DFT results

detailed balance with unit sticking on optB88-vdW//rev-vdW-DF2 gives SiHBr3 adsorbed on W(110) (remark: the same calculation in rev-vdW-DF2 missed its lab check on binding energies; some starts fell apart, so it may be short-lived) a log10(k_des/s⁻¹) at 200 °C of 7.3, a log10(k_des/s⁻¹) at 300 °C of 8.8 and a log10(k_des/s⁻¹) at 400 °C of 9.9. detailed balance with unit sticking on optB88-vdW//rev-vdW-DF2 predicts that Ni(dmap)2 adsorbed on Ni/Si-terminated NiSi(111) (dmap: 1-dimethylamino-2-propoxide) (remark: the same calculation in rev-vdW-DF2 missed its lab check on binding energies; some starts fell apart, so it may be short-lived) has a log10(k_des/s⁻¹) at 200 °C of -10.6, a log10(k_des/s⁻¹) at 300 °C of -5.6 and a log10(k_des/s⁻¹) at 400 °C of -2.1. detailed balance with unit sticking on rev-vdW-DF2 gives SiH4 adsorbed on Ni(111) (remark: this method missed its lab check on binding energies; some starts fell apart, so it may be short-lived) a log10(k_des/s⁻¹) at 200 °C of -5.1, a log10(k_des/s⁻¹) at 300 °C of -1.7 and a log10(k_des/s⁻¹) at 400 °C of 0.7. detailed balance with unit sticking on optB88-vdW//rev-vdW-DF2 predicts that CH4_ads on molybdenum (111) (remark: the same calculation in rev-vdW-DF2 missed its lab check on binding energies) has a log10(k_des/s⁻¹) at 200 °C of 11.1, a log10(k_des/s⁻¹) at 300 °C of 11.3 and a log10(k_des/s⁻¹) at 400 °C of 11.4. detailed balance with unit sticking on optB88-vdW//rev-vdW-DF2 gives Si2H6_ads on copper (111) (remark: the same calculation in rev-vdW-DF2 missed its lab check on binding energies; an adsorbate has partly split) a log10(k_des/s⁻¹) at 200 °C of 8.2, a log10(k_des/s⁻¹) at 300 °C of 9.6 and a log10(k_des/s⁻¹) at 400 °C of 10.7. detailed balance with unit sticking on rev-vdW-DF2 gives RuO2_ads on ruthenium (10-15) (remark: this method missed its lab check on binding energies) a log10(k_des/s⁻¹) at 200 °C of -51.3, a log10(k_des/s⁻¹) at 300 °C of -39.3 and a log10(k_des/s⁻¹) at 400 °C of -30.9. detailed balance with unit sticking on r2SCAN+rVV10//rev-vdW-DF2 predicts that Ir(acac)(CO)2 adsorbed on Si-terminated IrSi(011) (axes b < a < c) (acac: acetylacetonate) (remark: the same calculation in rev-vdW-DF2 missed its lab check on binding energies) has a log10(k_des/s⁻¹) at 200 °C of -16.3, a log10(k_des/s⁻¹) at 300 °C of -10.2 and a log10(k_des/s⁻¹) at 400 °C of -5.9. detailed balance with unit sticking on rev-vdW-DF2 predicts that CH2CCHCCH on the mixed aluminum/rhodium-terminated RhAl (110) surface (remark: this method missed its lab check on binding energies) has a log10(k_des/s⁻¹) at 200 °C of -14.7, a log10(k_des/s⁻¹) at 300 °C of -8.6 and a log10(k_des/s⁻¹) at 400 °C of -4.4.